DFT results

α-Al$_{2}$O$_{3}$ [No. 167], C–C defect pair (C$_{O}$–C$_{O}$), charge -1, spin 1/2, about C1 symmetry, nucleus: Al with 5 O at 1.85 to 2.05 Å and 1 C at 1.94 Å, 1.94 Å from the atom with the most spin
functional: DD-PBE0 on HSE06 geometries
quadrupole coupling eQVzz/h of ²⁷Al: -14.3 MHz
net spin on the atom (in its Voronoi cell): 0.007 electrons

AlN, B–H defect pair (B$_{Al}$–H$_{i}$), charge 0, spin 1/2, about Cs symmetry, nucleus: Al with 4 N at 1.89 to 1.96 Å, 3.28 Å from the atom with the most spin
functional: DD-PBE0 on HSE06 geometries
remark: this charge is never the stable one
quadrupole coupling eQVzz/h of ²⁷Al: -3.23 MHz
net spin on the atom (in its Voronoi cell): 0.020 electrons